compound & symmetry & system & method & ionization energy [eV] \\
\hline
AlNa$_3$P$_2$(110) surface & Ibam & outermost layer a half-occupied layer of Na, subsurface Na, from the bulk band edges & DFT-HSE06 & 2.7 \\
monoclinic VLaO$_4$(001) surface & - & outermost layer O, subsurface 2 O, from the bulk band edges & DFT-HSE06 & 8.5 \\
Ba$_2$Ge$_2$Te$_5$(001) surface & Pna2$_1$ & outermost layer a half-occupied layer of Te, subsurface Te and Ge, from the bulk band edges & r²SCAN+rVV10 & 5.6 \\
Ca$_5$Se$_4$S(001) surface & Immm & outermost layer a half-occupied layer of CaSe, subsurface CaSe, CaSe and CaS, from the bulk band edges & r²SCAN+rVV10 & 5.0 \\
Sn$_2$Pt$_2$VSc(001) surface & Pmn2$_1$ & outermost layer Pt, subsurface ScVSn$_2$, from the bulk band edges & DFT-HSE06 & 4.1 \\
ZnSr$_2$O$_3$(101) surface & Pnma & outermost layer Zn, subsurface O, from the bulk band edges & DFT-HSE06 & 5.7 \\
CdCu$_2$SiSe$_4$(103) surface & I-42m & outermost layer Cu, subsurface Se, from the bulk band edges & DFT-HSE06 & 5.7 \\
Tl$_3$B$_3$S$_{10}$(011) surface & P-1 & outermost layer Tl, subsurface Tl and TlS$_2$, from the bulk band edges & DFT-r2SCAN & 5.1 \\
GaInN$_2$(110) surface & Pmc2$_1$ & outermost layer GaInN2, subsurface GaInN2, from the bulk band edges & DFT-HSE06 & 5.8 \\
Bi$_2$CaO$_6$(0001) surface & P-31m & outermost layer a half-occupied layer of Ca, subsurface 3 O, from the bulk band edges & DFT-r2SCAN & 6.4 \\
Cd2SnAs4 & Pnma & (100) surface, ending in As over Cd2SnAs, from the bulk band edges & r²SCAN+rVV10 & 4.9 \\
SnCa$_3$S$_4$(001) surface & P4/mmm & outermost layer CaS, subsurface CaS and CaS, from the bulk band edges & DFT-r2SCAN & 2.9 \\
Mn$_3$SrTl$_4$F$_{12}$(100) surface & Im-3m & outermost layer SrMn$_3$F$_8$, subsurface F, from the bulk band edges & DFT-HSE06 & 5.1 \\
Ba5Si8O21 & C2/c & (100) surface, ending in O over Ba, from the bulk band edges & DFT-HSE06 & 7.3 \\
Sn$_2$P$_2$Se$_6$(001) surface & P2$_1$/c & outermost layer Se, subsurface Sn, from the bulk band edges & DFT-HSE06 & 5.7 \\
Be2TeSe & P-4m2 & (100) surface, ending in BeTe over BeSe, from the bulk band edges & DFT-r2SCAN & 5.7 \\